DFT results

At the vdW-DF3-opt2 level, Zn3Al4Ga [#166] (+1.2% shear strain between [1-100] and [11-20]) shows an electronic DOS in a window of about ±0.2 eV centered on the Fermi energy of 0.344 states/eV per atom.

According to vdW-DF-cx, Co3Ni [Pm-3m] (at 8 GPa) has a net magnetization of 1.35 μB/atom.